| Compound | System | Functional | Remark | Result |
|---|---|---|---|---|
| gaseous RuOI | name: iodooxoruthenium | ωB97M-V//ωB97X-D3(BJ) | not checked against measurements; a ground state's spin is unsure; spin-contaminated | adiabatic ionization potential 8.93 eV |
| gaseous NiOI | name: iodooxonickel | B2GP-PLYP-D3(BJ)//ωB97X-D3(BJ) | not checked against measurements; an electronic state is unsure; lacks the spin-orbit correction | adiabatic ionization energy (rearranged cation) 9.26 eV |
| gaseous Ph | name: phenyl radical | ωB97M-V//ωB97X-D3(BJ) | - | adiabatic ionization potential 8.08 eV; EA_ad 1.12 eV |
| gaseous LaCl2Br | name: bromodichlorolanthanum | PBE0-D3(BJ)//ωB97X-D3(BJ) | not checked against measurements | adiabatic ionization potential 9.60 eV; EA_v 1.45 eV; EA_ad 1.50 eV; anion vertical electron detachment energy (VEDE) 1.66 eV |